Simulation summary

a-Ga0.5Si0.5O1.5N0.17/4H-SiC; r2SCAN with hybrid band edges (remark: a learned potential made the glass); valence band offset (barrier for holes): 2.559 eV
a-Al2O3 with a crystalline ScZrN2 overlayer, with 2 interfacial O atoms per nm²; r2SCAN with HSE06 band edges (remark: a learned potential made the glass; doubtful); hole injection barrier: 3.934 eV
a-Al2O3 with a MoTi overlayer; r2SCAN with HSE06 band edges (remark: a learned potential made the glass; doubtful); hole injection barrier: 4.562 eV
a-ZrO2 with a crystalline Zr3Tl overlayer; r2SCAN with HSE06 band edges (remark: a learned potential made the glass; doubtful); hole injection barrier: 4.25 eV